| Compound | System | Functional | Minimum bond length from adsorbed-species oxygen to surface ruthenium [Å] | Internal O-C bond length of the adsorbate [Å] | Internal C-H bond length of the adsorbate [Å] |
|---|---|---|---|---|---|
| HCOO adsorbed on Ru(10-15) precovered with 1.8 acac per nm² | 1.69 nm² cell, acac: acetylacetonate | rev-vdW-DF2 | 2.08 | 1.27 | 1.11 |